Simulation summary

formula	symmetry	case	functional	remark	result
NbRhPtPd intermetallic	I-4m2	-	HSE	-	density of states within about 0.4 eV of the Fermi level 0.451 states/eV per atom
Ta$_{2}$NbMo$_{5}$ intermetallic	I4/mmm	(1 0 0)-oriented surface, film thickness 9.0 Å	HSE	doubtful: it includes the strain energy of another functional's geometry	surface energy 3.1 J/m2
Y$_{2}$TeSe	P4mm	neutral selenium on the tellurium site, pure-element reservoirs, 32-atom supercell	optB88-vdW	doubtful: it includes the strain energy of another functional's geometry	defect formation energy -1.1 eV
TiMoSi (titanium molybdenum silicide)	Pnma	-	GGA-PBEsol	-	bulk modulus 198 GPa